First-principles data

crystal, system, functional, remark, result
ZrO2 (amorphous), "one triplet O2 molecule, at one cell's bottleneck, centred 1.53 Å from the nearest atom of the undisturbed glass, closest contact O to Zr 2.12 Å", transition-state theory on r2SCAN+rVV10, "not checked against measurements; a learned potential made the glass; bonds of the glass change; the search can miss sites where the gas takes an electron or reacts; for the intact gas, which may also react with the glass; the gas reacts beyond the saddle; a lower path may be missing; uncertain by an order of magnitude or more; a real film may be far more permeable", "log10(P in mol/m/s/Pa) for the given cell, dilute-gas regime, 25 °C -87.4; log10(P in mol/m/s/Pa) for the given cell, dilute-gas regime, 200 °C -60.9; log10(P in mol/m/s/Pa) for the given cell, dilute-gas regime, 400 °C -47.4"
WO3 (amorphous), "one Ar atom, at one cell's bottleneck, centred 2.92 Å from the nearest atom of the undisturbed glass, closest contact Ar to O 2.99 Å", transition-state theory on r2SCAN+rVV10, "not checked against measurements; a learned potential made the glass; its cells are open ones, with large voids; uncertain by an order of magnitude or more; a real film may be far more permeable", "log10(P in mol/m/s/Pa) for the given cell, dilute-gas regime, 200 °C -12.7; log10(P in mol/m/s/Pa) for the given cell, dilute-gas regime, 400 °C -12.9"
amorphous Al3O3N, one Ne atom, transition-state theory on r2SCAN on r2SCAN+rVV10 geometries, "not checked against measurements; a learned potential made the glass; uncertain by an order of magnitude or more; a real film may be far more permeable; in some cells the top is approximate, as no saddle converged, or what the saddle joins is unconfirmed, or the barrier is only a lower bound for its path", "base-10 logarithm of the dilute-gas permeability P in mol/(m s Pa) at 25 °C, median across 5 cells -66.9; base-10 logarithm of the dilute-gas permeability P in mol/(m s Pa) at 200 °C, median across 5 cells -47.3; base-10 logarithm of the dilute-gas permeability P in mol/(m s Pa) at 400 °C, median across 5 cells -37.3"
GeSe2 (amorphous), one H2 molecule, transition-state theory on rev-vdW-DF2 on r2SCAN+rVV10 geometries, not checked against measurements; a learned potential made the glass; uncertain by an order of magnitude or more; a real film may be far more permeable, "base-10 logarithm of the dilute-gas permeability P in mol/(m s Pa) at 25 °C, median across 5 cells -19.3; base-10 logarithm of the dilute-gas permeability P in mol/(m s Pa) at 200 °C, median across 5 cells -16.9; base-10 logarithm of the dilute-gas permeability P in mol/(m s Pa) at 400 °C, median across 5 cells -15.5"
x = 1.5 composition of a-SiOₓ modeled by Si44O66, one NH3 molecule, transition-state theory on r2SCAN on r2SCAN+rVV10 geometries, "not checked against measurements; the glass is a bond-switching model; for the intact gas, which may also react with the glass; uncertain by an order of magnitude or more; a real film may be far more permeable; in some cells a lower path may be missing, or the gas only turns or shifts at the saddle, or one of the path's saddles is unconfirmed, so the barrier may be too low", "base-10 logarithm of the dilute-gas permeability P in mol/(m s Pa) at 200 °C, median across 5 cells -27.0; base-10 logarithm of the dilute-gas permeability P in mol/(m s Pa) at 400 °C, median across 5 cells -23.7; base-10 logarithm of the dilute-gas permeability P in mol/(m s Pa) at 900 °C, median across 5 cells -19.9"
Na2Si2O5 (amorphous), "one N2 molecule, at one cell's bottleneck, centred 0.74 Å from the nearest atom of the undisturbed glass, closest contact N to Na 2.34 Å", transition-state theory on r2SCAN+rVV10, "not checked against measurements; a learned potential made the glass; bonds of the glass change; what the saddle joins is unconfirmed; the barrier is only a lower bound for its path; one of the path's saddles is unconfirmed, so the barrier may be too low; a lower path may be missing; uncertain by an order of magnitude or more; a real film may be far more permeable", "log10(P in mol/m/s/Pa) for the given cell, dilute-gas regime, 25 °C -35.2; log10(P in mol/m/s/Pa) for the given cell, dilute-gas regime, 200 °C -27.8; log10(P in mol/m/s/Pa) for the given cell, dilute-gas regime, 400 °C -24.0"